* diffusion of palladium in bulk iridium: PBEsol (remark: the same calculation in r2SCAN missed its lab check) excess energy of Pd on a substitutional site over the most favorable Pd configuration there 0.00 eV, excess energy of the Pd_Ir–V_Ir defect complex over the most favorable Pd state there 1.80 eV